{"compound": "orthorhombic La3Cu4Ge4", "space_group": "No. 71", "method": "r2SCAN", "interband ε2 (3 eV)": 17, "interband ε2 (5 eV)": 9.7}
{"compound": "orthorhombic Ho3Pt2Ga9", "space_group": "No. 71", "method": "r2SCAN", "interband ε2 (0.5 eV)": 34, "interband ε2 (0.75 eV)": 28, "interband ε2 (1 eV)": 33, "interband ε2 (1.25 eV)": 32, "interband ε2 (1.5 eV)": 29, "interband ε2 (2 eV)": 24}
{"compound": "hexagonal Y2CSb", "space_group": "No. 194", "method": "r2SCAN", "interband ε2 (0.5 eV)": 17, "interband ε2 (0.75 eV)": 15, "interband ε2 (1 eV)": 9.3, "interband ε2 (1.25 eV)": 14, "interband ε2 (1.5 eV)": 15, "interband ε2 (2 eV)": 12}
{"compound": "rhombohedral La3MgAl8", "space_group": "No. 160", "method": "r2SCAN", "interband ε2 (0.5 eV)": 127, "interband ε2 (0.75 eV)": 72, "interband ε2 (1 eV)": 55, "interband ε2 (1.25 eV)": 38, "interband ε2 (1.5 eV)": 38, "interband ε2 (2 eV)": 31}
{"compound": "orthorhombic SrPt5Ge2", "space_group": "No. 71", "method": "r2SCAN", "interband ε2 (0.5 eV)": 46, "interband ε2 (0.75 eV)": 47, "interband ε2 (1 eV)": 37, "interband ε2 (1.25 eV)": 30, "interband ε2 (1.5 eV)": 25, "interband ε2 (2 eV)": 21}
{"compound": "rhombohedral Sr3Pd7B2", "space_group": "No. 166", "method": "r2SCAN", "interband ε2 (0.5 eV)": 55, "interband ε2 (0.75 eV)": 48, "interband ε2 (1 eV)": 33, "interband ε2 (1.25 eV)": 25, "interband ε2 (1.5 eV)": 19, "interband ε2 (2 eV)": 15}
{"compound": "tetragonal La2Cu2AsO2Se", "space_group": "No. 99", "method": "r2SCAN", "interband ε2 (0.5 eV)": 14, "interband ε2 (0.75 eV)": 7.5, "interband ε2 (1 eV)": 2.1, "interband ε2 (1.25 eV)": 2.5, "interband ε2 (1.5 eV)": 1.6, "interband ε2 (2 eV)": 0.94}
{"compound": "orthorhombic Sr3Mg3Ag8", "space_group": "No. 71", "method": "r2SCAN", "interband ε2 (3 eV)": 3.0, "interband ε2 (5 eV)": 3.2}
{"compound": "hexagonal NbCoGa", "space_group": "No. 189", "method": "r2SCAN", "interband ε2 (3 eV)": 29, "interband ε2 (5 eV)": 9.5}
{"compound": "tetragonal LaPd2Ge2", "space_group": "No. 129", "method": "r2SCAN", "interband ε2 (0.5 eV)": 65, "interband ε2 (0.75 eV)": 46, "interband ε2 (1 eV)": 28, "interband ε2 (1.25 eV)": 22, "interband ε2 (1.5 eV)": 17, "interband ε2 (2 eV)": 11}
{"compound": "cubic Sc2InS4", "space_group": "No. 227", "method": "r2SCAN", "interband ε2 (0.5 eV)": 2.6, "interband ε2 (0.75 eV)": 6.4, "interband ε2 (1 eV)": 7.1, "interband ε2 (1.25 eV)": 2.7, "interband ε2 (1.5 eV)": 1.9, "interband ε2 (2 eV)": 1.8}
{"compound": "orthorhombic RhIr3ZnB3", "space_group": "No. 47", "method": "r2SCAN", "interband ε2 (0.5 eV)": 46, "interband ε2 (0.75 eV)": 29, "interband ε2 (1 eV)": 20, "interband ε2 (1.25 eV)": 16, "interband ε2 (1.5 eV)": 17, "interband ε2 (2 eV)": 15}
{"compound": "trigonal Ag7Au3Al", "space_group": "No. 156", "method": "r2SCAN", "interband ε2 (0.5 eV)": 153, "interband ε2 (0.75 eV)": 64, "interband ε2 (1 eV)": 46, "interband ε2 (1.25 eV)": 25, "interband ε2 (1.5 eV)": 14, "interband ε2 (2 eV)": 6.3}
{"compound": "hexagonal Ni2NbSb", "space_group": "No. 194", "method": "r2SCAN", "interband ε2 (0.5 eV)": 30, "interband ε2 (0.75 eV)": 39, "interband ε2 (1 eV)": 37, "interband ε2 (1.25 eV)": 21, "interband ε2 (1.5 eV)": 21, "interband ε2 (2 eV)": 28}
{"compound": "tetragonal V2AuAl", "space_group": "No. 123", "method": "r2SCAN", "interband ε2 (0.5 eV)": 37, "interband ε2 (0.75 eV)": 24, "interband ε2 (1 eV)": 14, "interband ε2 (1.25 eV)": 19, "interband ε2 (1.5 eV)": 18, "interband ε2 (2 eV)": 19}
{"compound": "YMg5Pd6", "space_group": "P2/m", "method": "r2SCAN", "interband ε2 (0.5 eV)": 78, "interband ε2 (0.75 eV)": 40, "interband ε2 (1 eV)": 24, "interband ε2 (1.25 eV)": 15, "interband ε2 (1.5 eV)": 11, "interband ε2 (2 eV)": 10}